Computed values

MnSn4 (Fmmm), neutral Mn interstitial, 30-atom cell, Mn-rich; SevenNet-0 (machine-learned potential); formation enthalpy: 0.63 eV
strontium gold zinc silicide Sr2Au4ZnSi3 (P-4m2), neutral strontium vacancy defect (VSr), 30-site supercell, all Δμ = 0 relative to the elemental phases; r2SCAN; formation enthalpy: 3.56 eV
rubidium palladium mercury chloride Rb2PdHg2Cl8 (C2/m), neutral palladium-on-mercury antisite (PdHg), 26-site supercell, all Δμ = 0 relative to the elemental phases; r2SCAN; formation enthalpy: 0.83 eV
Hf3GaN (Cmcm), neutral Hf interstitial, 30-atom cell, from the pure elements; PBEsol; formation enthalpy: 6.11 eV
lutetium tantalum oxide LuTaO4 (P2_1/c), neutral lutetium vacancy defect (VLu), 48-site supercell, all Δμ = 0 relative to the elemental phases; PET-OMat-S (machine-learned potential); formation enthalpy: 13.44 eV
As4 Ga8 P1 Sb3 (Cm), neutral antimony-on-arsenic antisite (SbAs) (site 2 of 4), 32-site supercell, all Δμ = 0 relative to the elemental phases; BEEF-vdW (remark: doubtful: it includes the strain energy of another functional's geometry); formation enthalpy: 0.64 eV
barium yttrium boride BaYB12 (P4/mmm), neutral native yttrium interstitial (Y_i), 28-site supercell, all Δμ = 0 relative to the elemental phases; WC (remark: doubtful: it includes the strain energy of another functional's geometry); formation enthalpy: 4.24 eV
yttrium iron cobalt silicide Y2FeCo3Si4 (P-4m2), neutral cobalt vacancy defect (VCo) (site 3 of 3), 40-site supercell, all Δμ = 0 relative to the elemental phases; r2SCAN; formation enthalpy: 1.72 eV
Ti4WIn3 intermetallic (P4/mmm), neutral tungsten vacancy defect (VW), 32-site supercell, all Δμ = 0 relative to the elemental phases; r2SCAN+SOC (remark: doubtful: it includes the strain energy of another functional's geometry); formation enthalpy: 1.87 eV
titanium iridium germanide Ti6IrGe2 (P-62m), neutral interstitial oxygen (O_i), 27-site supercell, all Δμ = 0 relative to the elemental phases; MACE-MPA-0 (machine-learned potential) (remark: doubtful: it relaxed to a cell whose proportions differ from the given one's by over 8%); formation enthalpy: -3.51 eV
Hf5TaRu6 intermetallic (Immm), neutral hafnium vacancy defect (VHf) (site 3 of 3), 24-site supercell, all Δμ = 0 relative to the elemental phases; MACE-MPA-0 (machine-learned potential); formation enthalpy: 3.33 eV
Ba3SeO6 (R-3), neutral O vacancy, 30-atom cell, from the pure elements; r2SCAN; formation enthalpy: 3.09 eV